Computed values

| Formula | Space group | Case | Functional | E_ZPL (electron capture, initial charge 0) [eV] | Lattice relaxation energy for electron capture by the 0 charge state [eV] | Average phonon energy for electron capture in charge state 0 [meV] | Classical electron capture barrier for charge state 0 [eV] | Peak emission energy Eem for electron capture at charge 0 (if radiative) [eV] | Full width at half maximum of the emission band at 300 K for electron capture at charge 0 [eV] |
|---|---|---|---|---|---|---|---|---|---|
| InAl2Sb3 | Cc, No. 9 | vacant antimony site (Va(Sb)), position 4a, x/a = 0.13, y/b = 0.09, z/c = 0.39 | r2SCAN+rVV10 with HSE06 band edges | 1.17 | 0.28 | 16 | 0.72 | 0.90 | 0.29 |